First-principles data

| compound | space group | case | functional | remark | result |
|---|---|---|---|---|---|
| perovskite-phase SrTiO$_{3}$ with 1 tungsten substituted for titanium and 1 strontium vacancy for every 8 formula units | - | lowest arrangement found, stress-free, space group R3, pseudocubic axes a ≤ b ≤ c, single domain at 0 K and fixed strain | r2SCAN+rVV10 with PBEsol's Born charges and ε∞ | this method missed its lab check; the cell is polar, so this may be a frozen ferroelectric's response; omits the quantum motion that keeps real SrTiO3 non-polar | min. principal dielectric constant (static) 91.5; intermediate principal value of the static permittivity tensor 137; largest principal static dielectric constant 137 |
| monoclinic (P21/c) HfO2 with Sc on 3.12% of the cation sites and Ta on 3.12% of the cation sites | - | stress-free, one quasi-random Hf30ScTaO64 cell | r2SCAN meta-GGA | not checked against measurements | minimum pseudocubic lattice parameter 5.108 Å; pseudocubic lattice parameter b$_{pc}$, with a$_{pc}$ ≤ b$_{pc}$ ≤ c$_{pc}$ 5.176 Å; max(a$_{pc}$, b$_{pc}$, c$_{pc}$) 5.290 Å |
| SiBr$_{2}$Cl(a) → SiBrCl(a) + Br(a) step on the C49-TiSi$_{2}$(021) slab terminated by Si (bulk cell with a < c < b) | - | - | rev-vdW-DF2 | this method missed its lab check | transition-state energy relative to the adsorbed reactant 0.40 eV |
| zinc-blende SiGe | - | Ge interstitial, an ordered alloy, charge +1, spin 1/2, about Cs symmetry, nucleus: Si with 4 Ge at 2.40 to 2.41 Å, 4.58 Å from the atom with the most spin, mean of 2 alike | r2SCAN on HSE06 geometries | this charge is never the stable one | Voronoi spin population of the atom 0.029 electrons |
| dissociative electron attachment to gas-phase OsOCl$_{3}$ yielding O⁻ and OsCl$_{3}$ | - | - | ωB97M-V//ωB97X-D3(BJ) | not checked against measurements | reaction threshold energy from thermochemistry at 0 K 3.45 eV |
| CH$_{3}$CH(CH$_{3}$)NCHCHNC(CH$_{2}$)CH$_{3}$ adsorbed on δ-Ni$_{2}$Si(100) (b < a < c setting) with Ni termination | - | - | rev-vdW-DF2 | - | ΔE$_{ZPE}$,ads 0.03 eV; net atoms-in-molecules (AIM) charge of the adsorbate -1.02 e; adsorbate-induced work function change, one adsorbate per 1.57 nm² -0.95 eV; harmonic ν$_{max}$ of the adsorbate 3110 1/cm |
| gaseous SnOI⁺ | - | singlet, rearranged, cation of: iodooxotin | ωB97X-D3(BJ) | - | Sn-O internuclear distance 1.966 Å; Sn-I internuclear distance 2.836 Å; I–Sn–O angle 45 deg |
| amorphous mixed oxide of indium, gallium and zinc in the atomic proportions 3:2:1 | - | In atom (bonded to 6 O; 3.77 Å from the defect) at an O vacancy (charge 0; the missing O was bonded to 2 In and 2 Ga; nearest metals In at 1.9 Å, Ga at 2.2 Å, In at 2.3 Å, Ga at 2.4 Å and In at 2.9 Å) | r2SCAN meta-GGA | not checked against measurements; a learned potential made the glass; with the core hole its sign may differ | In 1s binding energy shift in the initial-state approximation, relative to the In mean in the pristine film 0.15 eV; defect-induced initial-state shift in the In 1s binding energy of the same atom -0.05 eV |
| amorphous In-Ga-Zn oxide (In:Ga:Zn = 4:2:3) | - | Zn atom (bonded to 4 O; to 5 O without the defect; 2.10 Å from the defect) at an O vacancy holding two H (charge +2; as one H on metal and a hydroxyl; the missing O was bonded to 3 In and 1 Zn; nearest metals In at 2.0 Å, Zn at 2.1 Å, In at 2.3 Å, In at 2.7 Å and Ga at 3.1 Å) | r2SCAN meta-GGA | not checked against measurements; a learned potential made the glass; without the cell's charged background, about 0.2 eV higher per unit of positive charge; with the core hole its sign may differ | Zn 1s binding energy shift in the initial-state approximation, relative to the Zn mean in the pristine film 0.16 eV; defect-induced initial-state shift in the Zn 1s binding energy of the same atom 0.69 eV |
| the gas-phase dissociative ionization e⁻ + NHMe → NMe⁺ (rearranged) + H + 2 e⁻ | - | parent molecule: methylaminyl radical | B2GP-PLYP-D3(BJ)//ωB97X-D3(BJ) | not checked against measurements | reaction threshold energy from thermochemistry at 0 K 11.12 eV |
| a-Si$_{3}$N$_{4}$ surface bearing 4.3 NH$_{2}$ groups and 4.3 NH groups per nm² | - | reaction N-H* + MoCl5 → N-MoCl4* + HCl at a full inhibitor layer of dichlorodimethylsilane (bound by SiMe2Cl2 + H* → SiC2H6Cl* + HCl; 2.6 per nm²), 1.16 nm² cell | rev-vdW-DF2//r2SCAN+rVV10 | not checked against measurements; from a constrained structure, not a true saddle; its edge-sharing tetrahedra may be unusually reactive; its electronic state is in doubt; one patch of a glass that a learned potential made; the slab has a lower form | reaction barrier from the adsorbed state 1.00 eV |
| unpassivated silicon (100) in the p(2×2) tilted-dimer structure | - | C atom (bonded to O and W; C-O 1.14 Å, C-W 2.06 Å; one of 3 alike) of intact adsorbed W(CO)6, coverage 0.85 per nm² | r2SCAN on r2SCAN+rVV10 geometries | at best metastable, as a reacted form is lower; less sure, as electrons probably drifted into a level that the hole pulls down | Bader charge of C with the core hole (hole charge included) 0.35 e; ΔN$_{Bader}$ of the adsorbate (core-hole state minus ground state, overestimates charge transfer) 0.25 |
| CH3 adsorbed on Pt(111) | - | - | detailed balance with unit sticking on RPBE//rev-vdW-DF2 | the same calculation in rev-vdW-DF2 missed its lab check on binding energies | log₁₀ of the desorption rate coefficient in s⁻¹ at 200 °C -1.6; log₁₀ of the desorption rate coefficient in s⁻¹ at 300 °C 1.4; log₁₀ of the desorption rate coefficient in s⁻¹ at 400 °C 3.5 |
| germanium-alloyed rutile TiO$_{2}$ containing 1 Ge in place of Ti per 8 formula units | - | (001) film at -2% biaxial strain, space group C2/m | DD-PBE0 on r2SCAN+rVV10 geometries | not checked against measurements | calculated VBM–CBM gap 3.12 eV |
| amorphous InGaZnO$_{4}$ generated with a cooling rate of 270 K/ps | - | O atom (bonded to 1 In, 1 Ga and 1 Zn; 3.27 Å from the defect) at an O vacancy holding two H (charge +2; as one H on metal and a hydroxyl; the missing O was bonded to 2 Ga and 1 Zn; nearest metals Ga at 1.8 Å, Zn at 1.9 Å, Ga at 2.4 Å, In at 2.8 Å and Zn at 3.6 Å) | r2SCAN meta-GGA | not checked against measurements; a learned potential made the glass; includes a lasting rearrangement of the glass; without the cell's charged background, about 0.2 eV higher per unit of positive charge; with the core hole its sign may differ | O 1s binding energy shift in the initial-state approximation, relative to the O mean in the pristine film 0.04 eV; defect-induced initial-state shift in the O 1s binding energy of the same atom -0.23 eV |
| gaseous Ru(NMe2)⁺ | - | quintet, cation of: (dimethylamido)ruthenium | ωB97M-V//ωB97X-D3(BJ) | the triplet is spin-contaminated, so the true gap may differ much; a ground state's spin is unsure | E$_{el}$(S = 1) − E$_{el}$(S = 2) -0.07 eV |
| epitaxial Al$_{0.25}$Ga$_{0.75}$N on GaN(0001) with no misfit strain relaxation | - | N atom (bonded to 1 Al at 1.86 Å and 3 Ga at 1.96 to 1.99 Å; 2.4 Å from the defect's centre; 4.1 Å into the Al0.25Ga0.75N from the interface at the N face (000-1) of GaN) at interstitial H (charge -1; 5.4 Å into the Al0.25Ga0.75N from the interface at the N face (000-1) of GaN) in a stack | HSE06 ΔSCF | atoms' shifts narrowly missed their lab check; one small model of the interface; the alloy is an ordered stand-in | N 1s binding energy shift with respect to the same atom without the defect -0.64 eV |
| N2 adsorbed on Mo(110) precovered with 16.9 Si per nm² | - | 1.12 nm² cell | rev-vdW-DF2 | - | N–N bond length in the adsorbate 1.10 Å |
| Cl–H bond scission in adsorbed HCl to give adatoms on iodine-precovered Rh(111) (6.0 I atoms/nm²) | - | 1.01 nm² cell | harmonic transition-state theory on r2SCAN+rVV10//rev-vdW-DF2 | the same calculation in rev-vdW-DF2 missed its lab check on clean surfaces' barriers; any barrier to entering the layer is left out; the slab's lower magnetic state isn't used | base-10 logarithm of the reaction probability per incident gas molecule at 300 °C, if not blocked by the layer 0.0 |
| first transition state in the aqueous oxidation of the Si-Si bond of Si(OSiH3)2(SiH3)-SiH3 (a cluster model of silicon under its native oxide) by peracetic acid | - | 3 further explicit waters, etchant at 1 mol/L, multistep oxidation; at this point: Si-O forms and 3 H transfers | ωB97M-V/SMD//B3LYP-D4 | - | bond order (Wiberg) of the Si–Si linkage to the departing fragment 0.91; IAO-derived charge of the silicon center 1.05 e; IAO partial charge of the leaving silicon atom 0.32 e; Wiberg bond order of the Si–O bond being formed 0.33 |
| wurtzite AlN with Zn on 33.3% of the cation sites and V on 16.7% of the cation sites | - | stress-free, one quasi-random Al24Zn16V8N48 cell, uniform polarization reversal through the layered hexagonal structure | DFT-LDA | not checked against measurements | transition-state energy for polarization switching, relative to the initial polar state 147.1 meV per formula unit; relative energy of the reversed state (initial state = 0, dopants not redistributed) 2.7 meV per formula unit |
| gaseous [PbEt2]2 | - | - | PBE0-D3(BJ) | - | shortest Pb-C bond length (center to ligand) 2.302 Å; maximum centre–ligand Pb–C bond distance 2.626 Å; q(Pb) of the central atom, IAO 0.52 e; atoms-in-molecules (AIM) charge of the central Pb atom 0.76 e; central atom–central atom distance 3.104 Å |
| HfSiO$_{4}$ | I4$_{1}$/amd | N substitutional on O, charge +3, spin 1, about C1 symmetry, nucleus: O with 1 Si at 1.63 Å and 2 Hf at 2.14 to 2.26 Å, 2.5 Å from the atom with the most spin | HSE06 hybrid DFT | this charge is never the stable one; a lower, rearranged state exists | N$_{p}$↑ − N$_{p}$↓ in the atom's PAW sphere 0.046 electrons |
| free-standing (101) slab of tetragonal (P42/nmc) ZrO$_{2}$ with 5 cation layers | - | indexed on a 3.6 × 3.6 × 5.2 Å cell, with 1 NH3 taken up on each face per 45 Å² cell | one-shot HSE06 on r2SCAN+rVV10 orbitals and geometries | not checked against measurements; sensitive to the arrangement of H | change in ionization potential relative to the bare film (from the bulk VBM, averaged over both surfaces) -1.44 eV |